Calculated properties

According to rVV10, IrMnTe4 (P2/m) has a volume of 26.4 Å³/atom. At the GAM level, TlCa2IO6 (R3) shows a volume of 16.2 Å³/atom. At the PET-OMAD-S (machine-learned potential) level, Cd4HgSe5 (I-4) shows a volume of 28.3 Å³/atom. At the DFT-PBEsol level, Al4Co6NbTa (I4/mmm) ((001) in-plane biaxial strain of -1.5%) shows a volume of 11.8 Å³/atom. According to EAM (force field), PdPt (P63/mmc) has a volume of 14.8 Å³/atom. According to DFT-HSE06, Co4NiPtGa6 (I4/mmm) (at 5 GPa) has a volume of 11.9 Å³/atom. At the r2SCAN+D3(BJ) level, MoNb3O6 (R3) shows a volume of 11.2 Å³/atom. According to MS2, BiLaNa2S4 (P2/m) has a volume of 24.3 Å³/atom. At the SevenNet-0 (machine-learned potential) level, K3F2Br (Immm) (uniaxial strain ε = +1.5% along [100]) shows a volume of 26.8 Å³/atom. According to PET-OMAD-S (machine-learned potential), Hg4SSe2Te (Amm2) has a volume of 29.4 Å³/atom. According to PET-OMat-S (machine-learned potential), ErCsS2 (R-3m) ((0001) in-plane biaxial strain of -2.4%) has a volume of 27.8 Å³/atom. At the DFT-PBEsol level, Co4Sb4TeSe3 (R3) shows a volume of 18.0 Å³/atom.